Simulation summary

| Crystal | Symmetry | System | Theory | Remark | Result |
|---|---|---|---|---|---|
| NbCrS₅ | No. 11 | (100) surface plane, S termination above S and S | r2SCAN+rVV10 | - | cleavage energy 27.5 meV/Å²; tensile surface stress averaged over directions 0.3 N/m |
| C₁₈H₄CuF₁₀N₂O₄ | No. 2 | - | r2SCAN+rVV10 | - | layer thickness between outermost nuclei 14.43 Å; layer spacing in the crystal 14.94 Å; shortest contact between layers 2.77 Å |
| PtGeSe | No. 29 | H interstitial defect | hybrid DFT (HSE06) | - | transition level above valence band (+1/0) 0.85 eV; transition level below conduction band (+1/0) 0.00 eV |
| TaCo₂LaBa₂O₈ | No. 123 | (001) surface plane, a half-occupied layer of La termination above 2 O, from the bulk band edges | DFT (r2SCAN) | The ionisation energy lies outside the usual range, so it may be wrong | electron affinity 0.74 eV |
| hexagonal gallium mononitride | - | C incorporated on the Ga sublattice next to As incorporated on the N sublattice | hybrid DFT (HSE06) | As_N–C_Ga(+1) can rearrange into a lower defect; As_N–C_Ga can rearrange into a lower defect | binding energy (positive if they attract) (As_N(0) + C_Ga(+1) → As_N–C_Ga(+1)) 1.70 eV |
| Ta₅Ba₃O₁₅ | No. 127 | (110) surface plane, a half-occupied layer of O termination above a half-occupied layer of Ba, O, a half-occupied layer of O and Ta₂O₂ | DFT (r2SCAN) | - | outer atoms move out from slab middle (O) -0.15 Å |
| FeNa₂KO₃ | No. 62 | (001) surface plane, 2 Na termination above O, from the bulk band edges | hybrid DFT (HSE06) | - | electron affinity 0.17 eV |
| calcite-type zinc(II) carbonate | - | (011̄8) surface plane, O termination above ZnCO | DFT (r2SCAN) | - | surface energy 0.71 J/m² |